Calculated properties

NiSi2(110)/B6P(01-12) by r²SCAN+rVV10 (remark: this method failed a lab check: work of separation) → work of separation 2.84 J/m²
Pnma Nb2C(201) on P6/mmm TaB2(10-11) by r²SCAN+rVV10 → work of separation 3.63 J/m², shortest distance across 1.62 Å, contact potential -0.693 eV
Nb3Ge(100)/TiSi2(010) (Cmcm) by r²SCAN+rVV10 → work of separation 4.13 J/m², shortest distance across 2.55 Å, contact potential -1.68 eV
Fm-3m Au(110) on R3m CsGeI3(11-20), fit 2 by r²SCAN+rVV10 (remark: this method failed a lab check: work of separation) → work of separation 0.569 J/m²
SrF2(110)/Mg3NF3(100) by r²SCAN+rVV10 → work of separation 0.817 J/m², shortest distance across 1.97 Å, interface dipole -0.768 eV
NaBr(110)/KAgO(110) by r²SCAN+rVV10 → work of separation 0.292 J/m², shortest distance across 2.28 Å, interface dipole 0.970 eV
Hf(0001)/PtSb(10-10) by r²SCAN+rVV10 → work of separation 3.27 J/m², shortest distance across 2.64 Å, contact potential 0.0128 eV
Rb2S3(110)/SrV2O6(100) by r²SCAN+rVV10 → work of separation 0.275 J/m², shortest distance across 2.79 Å, interface dipole -2.79 eV
Fm-3m Cu(111) on Pm-3m LaPb3(111), fit 2 by r²SCAN+rVV10 → work of separation 2.09 J/m², shortest distance across 2.71 Å, contact potential 1.03 eV
Pnma MoO3(100) on I-42d CuAlTe2(001) by r²SCAN+rVV10 → work of separation 0.130 J/m², shortest distance across 3.13 Å, interface dipole 1.45 eV
Ag(111)/MgTe(10-10) by r²SCAN+rVV10 (remark: this method failed a lab check: work of separation) → work of separation 0.832 J/m²
hexagonal Co(10-10)/In4Sn3O12(001) by r²SCAN+rVV10 (remark: this method failed a lab check: work of separation) → work of separation 2.21 J/m²